{"formula": "O_i in a-In-Zn-O (In:Zn = 2:1)", "case": "E_F at the CBM, referenced to ½O₂", "xc": "HSE06 (relaxed in HSE06)", "remark": "a learned potential made the glass; not checked against measurements, and a related check on crystals missed", "formation energy spread (1σ) over sites at charge -2 [eV]": 0.29}
{"formula": "Ir thermal ALD on Ir(100) with Ir(acac)(CO)₂ as the precursor and H₂O as the co-reactant", "case": "doses: 10 Pa for 2 s then 100 Pa for 10 s, with 5 s purges, acac: acetylacetonate", "xc": "a mean-field microkinetic model on rev-vdW-DF2 (worse than guessing on published processes)", "remark": "this model missed its lab check; the model has no sink for the precursor's carbon, so any that stays limits growth; no growth of Ir, with solid C favoured; that may be false, as this functional puts deposition too far uphill", "net Ir atom uptake per ALD cycle at 100 °C [atoms/nm²]": 0.0096}
{"formula": "Si₀.₅Ge₀.₅(100)-p(2×2) buckled dimers + 3.3 O/nm² (adsorbed on the bare surface)", "case": "removal of one surface atom as Si(g), cell area 1.23 nm²", "xc": "r²SCAN+rVV10", "remark": "not checked against measurements; a rebuilt layer, which a real surface needn't reach; an upper bound; one random arrangement of the alloy", "energy cost of removal at the easiest site found, with any ligands abstracted from the surface [eV]": 6.83}
{"formula": "interstitial O atom near the interface of a Si₂N₂O layer on Si(001)", "case": "interface 2, 0.6 Å deep in Si, 2 bonded Si neighbours when charged 0, 2 when charged -2", "xc": "HSE06", "remark": "one site in one model; one charge is only metastable; the defect moves or rebonds away from this site; this method missed its lab check; includes rebonding", "energy level above the valence band of silicon for a vertical change of charge state from -1 to 0 [eV]": 0.19, "E_relax after vertical transition (-1 → 0) [eV]": 3.99, "mass-weighted distortion ΔQ (0/-1) [amu^½ Å]": 19.6}
{"formula": "BAs", "sg": "F4̄3m", "case": "As-site O at the 90° B-core Shockley partial, Burgers vector 1/6⟨112⟩, line along ⟨110⟩, glide plane (111), core structure: glide set, with the double-period reconstruction, one defect per 13.5 Å of line", "xc": "r²SCAN", "remark": "this method missed its lab check in Si; includes the potential of a charged line, which depends on the cell", "E_b to the dislocation (q = +1, E_b > 0 attractive) [eV]": 2.51}
{"formula": "diamond cubic Si", "sg": "Fd-3m", "case": "Pt on Si's site next to Se on Si's site, in its lowest form at each charge", "xc": "HSE06", "lowest principal value of the force dipole tensor at defect charge q = +2, Fermi level at the top of the valence band (positive when it dilates the crystal) [eV]": -4.3, "second-largest principal value of the elastic dipole tensor P_ij at q = +2 with the Fermi level at the valence band edge (positive sign for expansion) [eV]": -4.3, "maximum eigenvalue of the elastic dipole tensor P_ij for q = +2 and E_F = E_VBM (positive = expansive) [eV]": 13.4}
{"formula": "m-HfO₂", "case": "Se_O defect, charge -1, spin 1/2, on the O site with 3 Hf at a mean 2.08 Å, about C1 symmetry, nucleus: Hf with 6 O at 2.13 to 2.25 Å and 1 Se at 2.47 Å, with the most spin", "xc": "DD-PBE0 on HSE06 geometries", "remark": "hardly checked against measurements for such a metal; the orbital term is left out, and may be large; the isotropic part lacks core polarization", "isotropic component of the ¹⁷⁷Hf hyperfine tensor [MHz]": -23.5, "axial part (A∥ − A_iso)/2 of the ¹⁷⁷Hf hyperfine tensor [MHz]": -6.67}
{"formula": "non-crystalline In–Ga–Zn oxide with [In]:[Ga]:[Zn] = 3:1:2", "case": "O atom (bonded to 1 In, 1 Ga and 2 Zn; 3.67 Å from the defect) at interstitial H (charge -1; as a hydroxyl; nearest metals Zn at 2.4 Å, Zn at 2.5 Å, Ga at 2.9 Å, Ga at 3.2 Å and In at 3.3 Å)", "xc": "HSE06 on r²SCAN geometries", "remark": "such values missed their lab check; a learned potential made the glass; it may ionize in a larger cell; metals trap two of the electrons, and in HSE06 such forms are almost never as stable as charge +1; includes a lasting rearrangement of the glass; the sign means little, as η is near 1", "¹⁷O quadrupole coupling constant (C_Q) [MHz]": 3.26}
{"formula": "H₃PO₄-mediated Mo–O bond scission in the MoO₃ model cluster MoO₂(OH)-OMoO₂OH in water", "case": "no further explicit waters, etchant at 1 mol/L, an alternative to the lowest path found, a path on which the metal first binds the new group", "xc": "LC-ωPBE-D3(BJ)/SMD//B3LYP-D4", "remark": "this method missed its lab check; the metal has fewer neighbors than in many solids, so may react far more easily than its film; the metal may hold too few waters; ωB97M-V's barriers on metals are below measured ones; forms with a further bridge, which can be much lower, were left out", "Gibbs energy of activation at 25 °C taken as the largest increase from the reactants or any preceding minimum [kJ/mol]": 38.2}
{"formula": "polar Pca2₁ HfO₂ with cation-site fractions of 6.25% Sr and 6.25% Mo", "case": "cell and ions relaxed to zero stress, single Hf₂₈Sr₂Mo₂O₆₄ SQS cell", "xc": "PBEsol", "remark": "not checked against measurements; uncertain, as one strain is very soft", "bulk modulus (Voigt–Reuss–Hill average) [GPa]": 188, "isotropic aggregate shear modulus, (G_V + G_R)/2 [GPa]": 96}
{"formula": "bare α-Al₂O₃(11̄02) slab", "case": "ordered monolayer of the carboxylic acid C11H5F17O2 (R-COOH → RCOO* + H*, R = 1H,1H,2H,2H-perfluorodecyl, H* on a surface anion), 3.08 molecules per square nanometre, with 3 in the computational cell", "xc": "r²SCAN+rVV10 on rev-vdW-DF2 geometries", "remark": "this kind of calculation missed its lab check; such changes were mostly too negative", "work function change upon coating (vacuum level shift, no band bending) [eV]": -0.05}
{"formula": "(0001)-oriented wurtzite-phase ZnO, surface-hydroxylated to 5.6 bridging OH groups/nm²", "case": "surface Zn atom (bonded to 4 O; 1.4 Å below the adsorbate-free surface's top heavy atom) beside intact adsorbed ZnEt2, θ = 0.92 nm⁻²", "xc": "HSE06 ΔSCF on r²SCAN+rVV10 geometries", "remark": "its lab check passed, but had no case like this; the slab has an unscreened polarization field; the slab's own field lowers the top's lines by roughly 0.2 eV against the substrate's; its calibration, in a metal, may not carry over; at best metastable, as a reacted form is lower; a bond of the surface opens", "Zn 2p3/2 binding energy (referenced to the vacuum level of the adsorbate-free surface, calibrated to one measured line) [eV]": 1024.59}
{"formula": "near-interface Zn_Hf in an a-HfO₂/a-InGa₃Zn₂O₈ stack", "case": "site in the amorphous HfO₂ film, 0.9 Å off interface 2, CN = 6 (O)", "xc": "TASK", "remark": "one site in one model; a metastable level in HSE06; the glass itself may hold the carrier; the same calculation in HSE06 missed its lab check", "(-1/-2) charge transition level above the VBM of amorphous InGa₃Zn₂O₈ [eV]": 0.53}
{"formula": "non-crystalline In–Ga–Zn oxide with [In]:[Ga]:[Zn] = 5:1:6", "case": "In atom (bonded to 6 O; to 5 O without the defect; 3.17 Å from the defect) at an O vacancy (charge +2; the missing O was bonded to 3 In; nearest metals In at 2.1 Å, In at 2.3 Å, In at 2.4 Å, In at 3.0 Å and In at 3.2 Å)", "xc": "r²SCAN", "remark": "such values missed their lab check, which had only other elements; a learned potential made the glass", "¹¹⁵In NMR quadrupolar coupling parameter C_Q [MHz]": -197, "quadrupolar asymmetry parameter η_Q": 0.58}
{"formula": "HCHO* → HCO* + H* on Rh(111) precovered with 6.0 Cl/nm²", "case": "A = 1.01 nm²", "xc": "harmonic transition-state theory on optB88-vdW//rev-vdW-DF2", "remark": "the same calculation in rev-vdW-DF2 missed its lab check on clean surfaces' barriers; any barrier to entering the layer is left out", "log10 of the reactive sticking coefficient at 300 °C, neglecting site blocking by the layer": -0.4}
{"formula": "zinc blende GaAs", "case": "Be_Ga–V_As complex, charge 0, Cs symmetry, local vibrational mode: the 2nd highest of 3, mainly a stretch of As-Be", "xc": "PBEsol at r²SCAN's lattice", "harmonic vibrational frequency (64-site supercell, single k-point) [1/cm]": 565}